Computed values

With r2SCAN+rVV10 with HSE06 band edges, we obtain for skutterudite IrAs3(100) deposited on cubic TiPtSn(100), coincidence cell 2 a valence offset (film less substrate) of 0.815 eV and a conduction offset (film less substrate) of 0.338 eV.

With r2SCAN+rVV10 with HSE06 band edges, we obtain for Pmc21 AlInN2(100) [wurtzite (11-20)] on Fm-3m AgCl(100) a valence offset (film less substrate) of -0.733 eV and a conduction offset (film less substrate) of -0.577 eV.

Calculations on orthorhombic LaBO3(100) deposited on orthorhombic LiB3O5(210) with r2SCAN+rVV10 with HSE06 band edges yield a valence offset (film less substrate) of 1.00 eV and a conduction offset (film less substrate) of -0.682 eV.

With r2SCAN+rVV10 with HSE06 band edges, we obtain for rhombohedral Sr2NBr(0001) deposited on tetragonal CuGaSe2(101) a valence offset (film less substrate) of -0.549 eV and a conduction offset (film less substrate) of 0.965 eV.

Calculations on cubic SrS(100) deposited on monoclinic Ga2O3(100) with r2SCAN+rVV10 with HSE06 band edges yield a valence offset (film less substrate) of 2.27 eV and a conduction offset (film less substrate) of 1.51 eV.

With r2SCAN+rVV10 with HSE06 band edges, we obtain for trigonal Te(10-10) deposited on orthorhombic BaAu2P4(011) a valence offset (film less substrate) of 0.0187 eV and a conduction offset (film less substrate) of -0.336 eV.

With r2SCAN+rVV10 with HSE06 band edges, we obtain for orthorhombic P2O5(100) deposited on cubic BaSnO3(110) a valence offset (film less substrate) of -1.87 eV and a conduction offset (film less substrate) of 3.16 eV.

With r2SCAN+rVV10 with HSE06 band edges, we obtain for tetragonal PrOBr(001) deposited on cubic BaSnO3(100), coincidence cell 2 (remark: 4f levels left out) a valence offset (film less substrate) of -1.18 eV and a conduction offset (film less substrate) of 1.62 eV.

Calculations on trigonal HfSe2(0001) deposited on triclinic Te3SeO8(001) with r2SCAN+rVV10 with HSE06 band edges yield a valence offset (film less substrate) of 1.18 eV and a conduction offset (film less substrate) of -1.74 eV.

With r2SCAN+rVV10 with HSE06 band edges, we obtain for cubic LaP(100) deposited on cubic ZnGa2O4(100) a valence offset (film less substrate) of 4.02 eV and a conduction offset (film less substrate) of -0.330 eV.

With r2SCAN+rVV10 with HSE06 band edges, we obtain for palmierite-type Sr3V2O8(01-12) deposited on t-HfO2(001) a valence offset (film less substrate) of -0.209 eV and a conduction offset (film less substrate) of -1.28 eV.

With r2SCAN+rVV10 with HSE06 band edges, we obtain for monoclinic Li3TaO4(001) deposited on monoclinic As2Se3(010) a valence offset (film less substrate) of -1.93 eV and a conduction offset (film less substrate) of 2.27 eV.